crystal	case	method	remark	bond-averaged ICOHP before surface treatment for the surviving backbonds to F and N of a surface Al atom to which the treatment attaches 2 new F [eV]	mean ICOHP of the retained back-bonds between surface Al bound to 2 newly introduced F and its F and N neighbours, following modification [eV]
F-modified AlN(0001) surface (3 F per 4 top Al) after exchanging 6.0 N per nm² for 3 F each	1.00 nm² cell	r2SCAN+rVV10	a rebuilt layer, which a real surface needn't reach; from a provisional projection; the polar slab has an unscreened field	-5.08	-5.36